Crystal  Space group  Case  Theory  Remark  Result
GaN  -  F dopant on a N site neighboring a F dopant on a N site, charge +1, spin 1/2, about C1 symmetry  DD-PBE0 on HSE06 geometries  this charge is never the stable one  spin population summed over all F atoms 0.03 electrons; spin population summed over all Ga atoms 0.62 electrons; spin population summed over all N atoms 0.35 electrons
ordered Hf0.5Zr0.5O2  Pc, no. 7  F dopant on an O site neighboring an Y dopant on a Hf site, polar orthorhombic phase, Hf and Zr in alternate (001) planes, charge +1, spin 1/2, on the O site with 2 Hf and 1 Zr at a mean 2.11 Å, about C1 symmetry  PBEsol on HSE06 geometries  a lower, rearranged state exists  spin population summed over all F atoms 0.00 electrons; spin population summed over all Hf atoms -0.01 electrons; spin population summed over all O atoms 1.03 electrons; spin population summed over all Y atoms 0.00 electrons; spin population summed over all Zr atoms -0.02 electrons